According to DFT-r2SCAN, O at the Σ3 (112)[1$\bar{1}$0] symmetric tilt grain boundary (coherent twin) in bcc W (interstitial occupancy, solute areal density of 1.36×10¹⁴ cm⁻²) has a shortest O–W interatomic distance of 2.03 angstrom, a Q$_{Bader}$ of solute O of -1.34 e and a normal expansion relative to the clean grain boundary of 0.05 angstrom.

According to DFT-r2SCAN, an O atom (bonded to 1 In, 2 Ga and 1 Zn; 3.99 Å from the defect) at interstitial H (charge +1; as a hydroxyl; nearest metals Zn at 2.4 Å, In at 2.5 Å, Zn at 2.7 Å, In at 2.7 Å and Ga at 3.0 Å) in amorphous In-Ga-Zn oxide (In:Ga:Zn = 2:1:3) (remark: not checked against measurements; a learned potential made the glass; includes a lasting rearrangement of the glass; without the cell's charged background, about 0.2 eV higher per unit of positive charge; with the core hole its sign may differ) has an O 1s binding energy shift in the initial-state approximation, relative to the O mean in the pristine film of 0.45 eV and an initial-state chemical shift of the O 1s XPS binding energy from the same atom's defect-free value of 0.05 eV.

At the optB88-vdW on rev-vdW-DF2 geometries level, an ordered monolayer of the phosphonic acid C8H19O3P (R-PO(OH)2 → RPO3* + H2, R = octyl) on unmodified iridium (111) (surface density 4.49 molecules per nm², 2 in each cell) (remark: this kind of calculation missed its lab check; such changes were mostly too negative; noisy by about 0.05 eV) shows a work function shift ΔΦ on coating of -1.77 eV.

According to LAK on r2SCAN geometries, carbon-doped cubic BN (space group F-43m), 6.25% B-site substitution, 5.3×10²¹ cm⁻³ (periodic impurity array (q = 0), undoped r2SCAN latt. params., site sym. 3m, w/o SOC) (remark: not checked against measurements; one dopant per cell can't show mixed charge states) has a number of itinerant carriers in the host bands per dopant of 0.00.

According to LAK on r2SCAN geometries, an In atom (neighbours O at 2.05, 2.05, 2.14, 2.19 and 2.35 Å; nearest metal Zn at 2.84 Å; 4.97 Å from the defect) at an O vacancy with one H 3.9 Å away (charge 0; as H on metal; the missing O was bonded to 1 In and 3 Zn; the metals nearest to the vacant site are In at 1.9 Å, Zn at 1.9 Å, In at 2.4 Å, In at 2.6 Å and Zn at 3.2 Å) in indium zinc oxide (amorphous, 1 In per 2 Zn) (remark: not checked against measurements; a learned potential made the glass; it may ionize in a larger cell; the isotropic part lacks core polarization; this form is never the stable one in HSE06) has an isotropic part of the ¹¹⁵In hyperfine tensor of 31.8 MHz, a smallest-magnitude principal value of the ¹¹⁵In hyperfine tensor of 29.9 MHz, a principal hyperfine parameter A$_{ii}$ of ¹¹⁵In (second largest in magnitude) of 30.2 MHz and a principal ¹¹⁵In hyperfine coupling constant of greatest magnitude of 35.2 MHz.

According to PBEsol on r2SCAN geometries, Pt diffusion by exchange with a vacancy in rhodium aluminide in Pm$\bar{3}$m, #221 (Rh sublattice, paired with V_Rh, rich limits at the elemental references or the onset of spontaneous vacancy formation, other compounds not considered) (remark: the same calculation in r2SCAN missed its lab check; an upper bound; diffusion in real samples may be far faster) has an activation energy of diffusion with equilibrium vacancies, Rh-rich of 5.29 eV and an activation energy of diffusion with equilibrium vacancies, Al-rich of 3.36 eV.

At the rev-vdW-DF2 level, the reaction Rh(EtCp)(chd)* → Rh(chd)* + (EtCp)* on Rh(211) precovered with 7.9 O per nm² (1.78 nm² cell, chd: 1,3-cyclohexadiene) (remark: a lower path may have been missed) shows a d$_{TS}$(Rh-C), breaking bond of 2.86 angstrom, a TS imaginary mode frequency with a frozen slab (absolute value) of 47 cm^-1, a net atomic Bader charges summed over the adsorbate in the transition state of 0.42 e and a ΔE$_{ZPE}$‡ for the forward reaction of -0.03 eV.

At the RPBE//rev-vdW-DF2 level, Al(CH$_3$)$_3$ on the Al/Ir-terminated (110) surface of IrAl at an initial CH$_2$CHCH$_2$ coverage of 2.9 nm⁻² (slab cell with a surface area of 1.02 nm²) (remark: the same calculation in rev-vdW-DF2 missed its lab check on clean surfaces; a bond is so stretched that an adsorbate may be little more than its pieces; an adsorbed state may be short-lived; it may split as it lands) shows a ΔE$_{ads}$ (negative for stable adsorption) of 0.08 eV and a ΔE$_{ads}$ relative to the clean surface (positive = weaker adsorption) of 0.85 eV.

At the HSE06 on r2SCAN geometries level, an In atom (bonded to 6 O; 3.59 Å from the defect) at an O vacancy with one H 2.9 Å away (charge -1; as H on metal; the missing O was bonded to 2 In, 1 Ga and 1 Zn; the metals nearest to the vacant site are In at 1.4 Å, Ga at 1.7 Å, In at 2.5 Å, Zn at 2.5 Å and In at 3.6 Å) in amorphous In-Ga-Zn oxide (In:Ga:Zn = 3:1:1) (remark: such values missed their lab check, which had only other elements; a learned potential made the glass; metals trap two of the electrons, and in HSE06 such forms are almost never as stable as charge +1) shows a ¹¹⁵In nuclear quadrupole coupling constant (C_Q) of 100 MHz.

According to PBEsol on HSE06 geometries, Ga-site Re in wurtzite gallium nitride in P6$_3$mc, #186 (charge +1, spin 1/2, about Cs symmetry, nucleus: Ga with 4 N at 1.94 to 1.98 Å, 3.28 Å from the atom with the most spin, mean of 2 alike) (remark: the isotropic part lacks core polarization) has an A$_{iso}$(⁶⁹Ga) of 48.8 MHz and a ⁶⁹Ga anisotropic hyperfine parameter b (A∥ = a + 2b) of 3.88 MHz.

At the B3LYP-D4/C-PCM level, the fourth transition state in the aqueous cleavage of the Si-N bond of SiF3-NHSi(OH)3 (a cluster model of silicon nitride) by acid hydrolysis with H3O⁺ (3 further explicit waters, etchant at 1 mol/L, associative path; at this point: Si-N breaks) shows a Si–N_LG distance (LG: leaving group) of 2.584 angstrom and a magnitude of the imaginary frequency ν‡ of 60 cm^-1.

According to ωB97M-V/SMD//B3LYP-D4, the second transition state in the aqueous oxidation of the Si-Si bond of SiH(NH2)2-SiH3 (a cluster model of silicon-rich nitride) by peracetic acid (3 further explicit waters, etchant at 1 mol/L, multistep oxidation; at this point: 2 Si-O bonds form, Si-Si breaks and O-O breaks) has a Wiberg bond index of the Si–Si bond to the leaving group of 0.70, a partial charge on the central Si from IAO population analysis of 1.22 e, a leaving Si atom charge (IAO) of 0.36 e and a Wiberg index of the developing Si···O bond of 0.06.

At the ωB97M-V/SMD//B3LYP-D4 level, the aqueous cleavage of the Si-O bond of Si(NH2)(OH)2-OSiH3 (a cluster model of silicon oxynitride) by H2F3⁻ (3 further explicit waters, etchant at 1 mol/L, associative path) (remark: this method missed its lab check) shows a ΔE$_{elec}$ of the adduct intermediate Int3 vs. separated reactants of -112.7 kJ/mol, a ΔE$_{elec}$ of TS4 (Si–O cleavage) vs. separated reactants of -102.8 kJ/mol and a product complex (PC) electronic energy relative to infinitely separated reactants of -134.9 kJ/mol.

According to r2SCAN+rVV10, the band of the N-H stretch of hydrogen-bonded NH bonded to two Si (the lower in wavenumber of 2 such; one mode per cell) at the reacting site before the step N-H* + N-Hf(NH2)3* → (N)2Hf(NH2)2* + NH3 (earlier: HfCl4 binds at N-H and loses Cl as HCl, then NH3 replaces the grafted group's Cl with NH2, releasing HCl (three times)) on β-Si$_3$N$_4$(0001) (NH$_2$: 6.0 nm⁻², NH: 6.0 nm⁻²) (1.5 nm² per periodic cell) has an average bond length for the stretching mode of 1.033 angstrom, a longitudinal interatomic force constant (Cartesian IFC) of the bond of 32.8 eV/Å² and a hydrogen-bonding distance r(H···N) of 1.84 angstrom.

At the rev-vdW-DF2 level, the band of the Hf-N stretch of N bonded to two C and Hf (mixed with the N-C stretch of CH3 bonded to N; one mode per cell) at the reacting site before the step (O)2Hf(NEtMe)2* + H2O → (O)2Hf(NEtMe)(OH)* + HNEtMe (earlier: Hf(NEtMe)4 binds at O-H and loses NEtMe as HNEtMe, then the grafted group loses NEtMe as HNEtMe to another O-H) on amorphous SiO$_2$ surface with 4.1 OH groups per nm² (1.5 nm² per periodic cell) (remark: one small patch, and a learned potential made the glass) shows an average bond length for the stretching mode of 2.035 angstrom.

At the ωB97M-V/C-PCM//B3LYP-D4 level, aqueous-phase H$_2$F$_3$⁻-induced scission of the silicon–oxygen bond in Si(OH)$_3$-OPO(OH)$_2$ (a cluster representing phosphorus-doped silica glass) (3 extra explicit H2O, [etchant] = 1 M, associative pathway) (remark: this method missed its lab check; the change with temperature is unreliable) shows a common logarithm of the transition-state theory (TST) rate per bond per second in 1 molar etchant at 80 °C of 6.6.